Calculated properties

formula; symmetry; system; functional; result
ZrTa2Nb3 (110) surface; No. 123; 9.3 Å thick; DFT (PBEsol); density of electronic states g(E) within roughly 0.2 eV on either side of the Fermi level 1.367 states/eV per atom
Hf2TiSe4Te2; No. 8; -; r2SCAN+rVV10; density of electronic states g(E) within roughly 0.2 eV on either side of the Fermi level 0.202 states/eV per atom
BiMnSe3; No. 11; -; HSE06 hybrid DFT; "density of electronic states g(E) within roughly 0.2 eV on either side of the Fermi level 0.264 states/eV per atom; spin polarization ratio near the Fermi energy 53.76 %; max. atomic spin moment ms 3.913 μB"
LaScNi2Sn2; No. 164; -; HSE06 hybrid DFT; density of electronic states g(E) within roughly 0.2 eV on either side of the Fermi level 0.322 states/eV per atom